1. hexagonal CaPd4Ga6 intermetallic (No. 187): PBEsol formation energy -0.62 eV/atom
2. monoclinic ZrTaTiWC4 (No. 8): BEEF-vdW formation energy -0.60 eV/atom
3. trigonal Zr6ON (No. 149): r2SCAN formation energy -1.29 eV/atom
4. orthorhombic Mn2ZrWO8 (manganese zirconium tungsten oxide) (No. 65): optB88-vdW (remark: not the ground state; doubtful: it includes the strain energy of another functional's geometry) formation energy -2.50 eV/atom
5. tetragonal Be2SnSiAs4 (No. 82): r2SCAN formation energy -0.27 eV/atom
6. Mg2GeO4 (Fd-3m): AM05 (remark: doubtful: it includes the strain energy of another functional's geometry) formation energy -2.31 eV/atom
7. monoclinic Li3Tl2Br5 (lithium thallium bromide) (No. 12): HSE06 formation energy -1.41 eV/atom
8. rhombohedral Ti4C3O (No. 166): MS0 (remark: doubtful: it includes the strain energy of another functional's geometry) formation energy -1.37 eV/atom
9. cubic Zn5NiSe8 (zinc nickel selenide) (No. 216): PET-OMat-S (machine-learned potential) formation energy -0.27 eV/atom
10. Sr4Pd4Au4As4Bi3Sb (I4mm): SevenNet-0 (machine-learned potential) formation energy -0.56 eV/atom
11. monoclinic ZrTi3Nb3 intermetallic (No. 11): rMS-RPBEl (remark: doubtful: it includes the strain energy of another functional's geometry) formation energy 0.08 eV/atom
12. orthorhombic Mn3Fe6SiGe2 (No. 71): PBEsol formation energy -0.25 eV/atom
13. hexagonal Hf2GaC (hafnium gallium carbide) (No. 194): BEEF-vdW (remark: doubtful: it includes the strain energy of another functional's geometry) formation energy -0.78 eV/atom
14. orthorhombic MnCo2 intermetallic (No. 63): PBEsol formation energy -0.03 eV/atom
15. KRb3Cl8F4 (I4/mmm): PET-MAD-S 1.6+D3(BJ) (machine-learned potential) formation energy -1.61 eV/atom
16. rhombohedral FeCo3 intermetallic (No. 166): SevenNet-0 (machine-learned potential) formation energy 0.10 eV/atom